First-principles data

[r²SCAN] Ti₃Ru₄Al (R-3m, no. 166): E_f = -0.87 eV atom⁻¹
[HSE] ordered W₀.₇₅Mo₀.₂₅Se₀.₅Te₁.₅ (P3m1, no. 156) (remark: doubtful: it includes the strain energy of another functional's geometry): E_f = -0.27 eV atom⁻¹
[r²SCAN] Mg₂Cu₃Ge (R-3m, no. 166): E_f = -0.18 eV atom⁻¹
[DFT-LDA] CsZnInBr₄Cl₂ (C2, no. 5) (remark: doubtful: it includes the strain energy of another functional's geometry): E_f = -1.36 eV atom⁻¹